Simulation summary

CsSmSnS3 (P21/m) by r2SCAN+rVV10 -> volume 32.2 Å³ per atom
triclinic RbSbS2 (P-1) by r2SCAN+rVV10 shifted to the HSE06 gap -> refractive index at 589 nm (at 12° from a) 2.38, refractive index at 589 nm (at 16° from b) 2.41, refractive index at 589 nm (at 13° from c) 2.98
K4La3PuO8 (R-3m) by r2SCAN meta-GGA -> magnetisation 0.20 T
rhombohedral Al2SnO(BO3)2 (R32) by r2SCAN meta-GGA -> electron density of states mass 4.4 m_e, effective density of conduction states at 300 K 2.3e+20 per cm³, distance to the next conduction band 0.64 eV, hole mass 6.9 m_e, hole density of states mass 16 m_e, effective density of valence states at 300 K 1.5e+21 per cm³